DFT results

Within r²SCAN, SrSF in C2/m is found to have a hole mass (harmonic mean over directions) of 1.807 m_e.
FeB-type HfSi in Pnma was studied in PET-MAD-S 1.6 (machine-learned potential) (remark: without LO-TO splitting), where its top optical phonon equals 416 cm-1.
tetragonal Zn<sub>2</sub>OS in #122 (-2.4% biaxial strain in the (100) plane) was studied in MACE-MPA-0 (machine-learned potential), where its volume equals 15.5 Å³/atom.
Hg2GeSiAs4 in I-42m (on the lattice of Cd2GeSiAs4) was studied in BEEF-vdW, where its density of states within about 0.2 eV of the Fermi level equals 0.284 states/eV per atom.